DFT results

compound; functional; remark; result
Na(110)/LaCu₂(10-11) interface, coincidence cell 4; r2SCAN+rVV10; -; "ideal work of separation 0.913 J/m²; shortest distance across the interface 2.79 Å; contact potential difference (CPD) -0.335 eV"
KBr(110)/ThNiSn(110) interface, coincidence cell 2; r2SCAN+rVV10; -; "ideal work of separation 0.999 J/m²; shortest distance across the interface 3.10 Å; potential step due to the interface dipole -1.45 eV"
ScSi(111)/ScGe(111) interface; r2SCAN+rVV10; -; "ideal work of separation 2.74 J/m²; shortest distance across the interface 2.51 Å; contact potential difference (CPD) -0.0511 eV"
C2/m TaAs2(20-1) on P-3m1 CaMg2Bi2(10-11); r2SCAN+rVV10; this method failed a lab check: work of separation; ideal work of separation 0.794 J/m²
R-3m Ba2NF(10-14) on F-43m InP(110); r2SCAN+rVV10; -; "ideal work of separation 0.854 J/m²; shortest distance across the interface 2.17 Å; potential step due to the interface dipole -2.70 eV"
AgYTe₂(100)/InP(110) interface; r2SCAN+rVV10; -; "ideal work of separation 0.681 J/m²; shortest distance across the interface 2.50 Å; potential step due to the interface dipole 0.669 eV"
CuGaO₂(01-12)/monoclinic Ga₂O₃(100) interface, coincidence cell 2; r2SCAN+rVV10; -; "ideal work of separation 1.41 J/m²; shortest distance across the interface 1.92 Å; potential step due to the interface dipole 0.336 eV"
Ti₃AlC₂(0001)/Au(111) interface; r2SCAN+rVV10; -; "ideal work of separation 4.24 J/m²; shortest distance across the interface 2.66 Å; contact potential difference (CPD) -0.386 eV"
CoGa₃(111)/Ga(100) interface; r2SCAN+rVV10; -; "ideal work of separation 1.60 J/m²; shortest distance across the interface 2.47 Å; contact potential difference (CPD) 0.177 eV"
KBr(100)/YF₃(010) interface; r2SCAN+rVV10; -; "ideal work of separation 0.239 J/m²; shortest distance across the interface 2.80 Å; potential step due to the interface dipole -0.360 eV"
Mg(0001)/K₂Te(111) interface; r2SCAN+rVV10; this method failed a lab check: work of separation; ideal work of separation 0.237 J/m²
Ba₃MgNb₂O₉(01-11)/WSe₂(0001) interface, coincidence cell 2; r2SCAN+rVV10; -; "ideal work of separation 0.524 J/m²; shortest distance across the interface 3.00 Å; potential step due to the interface dipole 0.378 eV"
Ti₃Al(0001)/CaPdF₆(01-12) interface; r2SCAN+rVV10; this method failed a lab check: work of separation; ideal work of separation 7.02 J/m²
TiSi(110)/Pd₄S(001) interface; r2SCAN+rVV10; -; "ideal work of separation 4.19 J/m²; shortest distance across the interface 2.25 Å; contact potential difference (CPD) -0.347 eV"
Fm-3m Co(100) on F-43m ZnSe(100); r2SCAN+rVV10; this method failed a lab check: work of separation; ideal work of separation 1.90 J/m²
CeO₂(111)/Si(111) interface; r2SCAN+rVV10; -; "ideal work of separation 3.10 J/m²; shortest distance across the interface 1.66 Å; potential step due to the interface dipole 0.106 eV"
Pt(100)/Y₂GeO₅(20-1) interface; r2SCAN+rVV10; this method failed a lab check: work of separation; ideal work of separation 1.40 J/m²
LiCoO₂(10-14)/Cu₂ZnSnS₄(100) interface; r2SCAN+rVV10; -; "ideal work of separation 0.435 J/m²; shortest distance across the interface 2.22 Å; potential step due to the interface dipole -0.469 eV"
IrAs₃(100)/NaBr(100) interface; r2SCAN+rVV10; -; "ideal work of separation 0.281 J/m²; shortest distance across the interface 3.06 Å; potential step due to the interface dipole 0.162 eV"
KCl(100)/SnO₂(100) interface; r2SCAN+rVV10; -; "ideal work of separation 0.319 J/m²; shortest distance across the interface 2.62 Å; potential step due to the interface dipole -1.82 eV"
CdZnTe₂(100) [zincblende (110)]/InAs(110) interface; r2SCAN+rVV10; -; "ideal work of separation 1.07 J/m²; shortest distance across the interface 2.58 Å; potential step due to the interface dipole 0.0501 eV"
V(100)/SrMg(100) interface, coincidence cell 2; r2SCAN+rVV10; -; "ideal work of separation 2.01 J/m²; shortest distance across the interface 2.91 Å; contact potential difference (CPD) 0.421 eV"
Na₂O(111)/Bi₂O₂Se(101) interface; r2SCAN+rVV10; -; "ideal work of separation 0.782 J/m²; shortest distance across the interface 2.13 Å; potential step due to the interface dipole -1.64 eV"
cubic GeTe(111)/CaZn₂P₂(0001) interface; r2SCAN+rVV10; -; "ideal work of separation 0.569 J/m²; shortest distance across the interface 2.51 Å; potential step due to the interface dipole -0.376 eV"
MgBe₂N₂(0001)/CaCO₃(0001) interface; r2SCAN+rVV10; -; "ideal work of separation 0.655 J/m²; shortest distance across the interface 1.81 Å; potential step due to the interface dipole 0.185 eV"
Na₂O(110)/SnO₂(100) interface, coincidence cell 3; r2SCAN+rVV10; -; "ideal work of separation 1.37 J/m²; shortest distance across the interface 1.96 Å; potential step due to the interface dipole -2.74 eV"
YCuS₂(100)/TiPtSn(100) interface; r2SCAN+rVV10; -; "ideal work of separation 1.28 J/m²; shortest distance across the interface 2.39 Å; potential step due to the interface dipole 0.296 eV"
Nd₂O₂S(0001)/hexagonal MoTe₂(0001) interface; r2SCAN+rVV10; -; "ideal work of separation 0.385 J/m²; shortest distance across the interface 3.15 Å; potential step due to the interface dipole -0.00635 eV"
Cs₂S(001)/ilmenite-type CaSnO₃(10-14) interface; r2SCAN+rVV10; -; "ideal work of separation 0.799 J/m²; shortest distance across the interface 2.83 Å; potential step due to the interface dipole -2.49 eV"
HfC(100)/NaF(100) interface; r2SCAN+rVV10; this method failed a lab check: work of separation; ideal work of separation 1.29 J/m²
Ar(111)/InSe(0001) (P6₃/mmc) interface; r2SCAN+rVV10; -; "ideal work of separation 0.120 J/m²; shortest distance across the interface 3.78 Å; potential step due to the interface dipole -0.0847 eV"
CrCl₃(0001)/hexagonal MoTe₂(0001) interface; r2SCAN+rVV10; -; "ideal work of separation 0.277 J/m²; shortest distance across the interface 3.89 Å; potential step due to the interface dipole 0.411 eV"